Calculated properties

With hybrid DFT (HSE06), we obtain for Ti on Si's site in β-Si3N4 (space group P63/m) (in its lowest form at each charge) (remark: the supercell may bias an open shell's anisotropy; not checked against measurements) a formation energy relative to the unstrained crystal at -1.5% hydrostatic volume strain, charge -1, Fermi energy at the valence band edge of 235 meV, a formation energy relative to the unstrained crystal at +1.5% hydrostatic volume strain, charge -1, Fermi energy at the valence band edge of -235 meV, an E$_{form}$(ε$_{biax}$ = -2%) − E$_{form}$(ε$_{biax}$ = 0), (001) plane, q = -1, E$_F$ = E$_V$ of 307 meV, an E$_{form}$(ε$_{biax}$ = +2%) − E$_{form}$(ε$_{biax}$ = 0), (001) plane, q = -1, E$_F$ = E$_V$ of -388 meV, an E$_{form}$(ε = -1%) − E$_{form}$(ε = 0), uniaxial σ ∥ [100], q = -1, E$_F$ = E$_V$, lowest-energy orientation of 18 meV and an E$_{form}$(ε = +1%) − E$_{form}$(ε = 0), uniaxial σ ∥ [100], q = -1, E$_F$ = E$_V$, lowest-energy orientation of -98 meV.